Computed values

Within rev-vdW-DF2, SiH2OCH(CH3)2 adsorbed on Si-terminated C49-TiSi2(021) (axes a < c < b) is found to have a longest silicon-hydrogen bond length in the adsorbate of 1.57 Å. SiH2I2 adsorbed on Co/Si-terminated CoSi(100) was studied in rev-vdW-DF2 (remark: an adsorbate has partly split; some starts fell apart, so it may be short-lived), where its longest silicon-hydrogen bond length in the adsorbate equals 1.90 Å. SiH3N(C(CH3)(NCH(CH3)2))(CH(CH3)2) adsorbed on Ni-terminated δ-Ni2Si(100) (axes b < a < c) was studied in rev-vdW-DF2, where its longest silicon-hydrogen bond length in the adsorbate equals 1.76 Å. Within rev-vdW-DF2, SiH2N(CH3)2 adsorbed on Si-terminated hexagonal MoSi2(10-11) (remark: the surface itself rearranges; some starts fell apart, so it may be short-lived) is found to have a longest silicon-hydrogen bond length in the adsorbate of 1.74 Å.